Crystal; System; Functional; Shortest interfacial N-Mg bond, adsorbate N to substrate Mg [Å]; Shortest interfacial H-Mg bond, adsorbate H to substrate Mg [Å]; Shortest interfacial Si-O bond, adsorbate Si to substrate O [Å]; Largest Δd(Si-H) on adsorption [Å]; Largest Δd(Si-N) on adsorption [Å]; Largest Δd(C-N) on adsorption [Å]
SiH3(NMe2) adsorbed on bare MgO(100); coverage 0.71 per nm², intact; r2SCAN+rVV10; 2.43; 2.01; 1.72; 0.089; 0.074; 0.012